DFT results

β-tungsten silicide / DFT (r2SCAN) / NLO coefficient d_powder: 0.00 pm/V / largest nonlinear optical coefficient d with fundamental and second harmonic polarised in the same direction: 0.00 pm/V
cubic sodium tetraselenophosphate (I-43m, no. 217) / DFT (r2SCAN) / NLO coefficient d_powder: 17.7 pm/V / largest nonlinear optical coefficient d with fundamental and second harmonic polarised in the same direction: 24.2 pm/V / index of refraction: 2.17 / Miller δ: 0.348 pm/V
Sn2Be2As3P (C2, no. 5) / DFT (r2SCAN) / NLO coefficient d_powder: 35.2 pm/V / largest nonlinear optical coefficient d with fundamental and second harmonic polarised in the same direction: 53.1 pm/V / Miller δ: 0.035 pm/V
K2TiF6 (dipotassium hexafluorotitanate) (P6_3mc, no. 186) / DFT (r2SCAN) / NLO coefficient d_powder: 0.08 pm/V / largest nonlinear optical coefficient d with fundamental and second harmonic polarised in the same direction: 0.09 pm/V / Miller δ: 0.046 pm/V
SrGaGeH (P3m1) / DFT (r2SCAN) / NLO coefficient d_powder: 67.1 pm/V / largest nonlinear optical coefficient d with fundamental and second harmonic polarised in the same direction: 87.7 pm/V / Miller δ: 0.035 pm/V
Al2MgTe4 (I-4, no. 82) / DFT (r2SCAN) / NLO coefficient d_powder: 23.7 pm/V / largest nonlinear optical coefficient d with fundamental and second harmonic polarised in the same direction: 32.4 pm/V / Miller δ: 0.155 pm/V
CaSiN2 (I-42d) / DFT (r2SCAN) / NLO coefficient d_powder: 4.57 pm/V / largest nonlinear optical coefficient d with fundamental and second harmonic polarised in the same direction: 6.25 pm/V / Miller δ: 0.095 pm/V
CdHg2MgTe4 (I-42m, no. 121) / DFT (r2SCAN) / NLO coefficient d_powder: 121 pm/V / largest nonlinear optical coefficient d with fundamental and second harmonic polarised in the same direction: 165 pm/V / Miller δ: 0.243 pm/V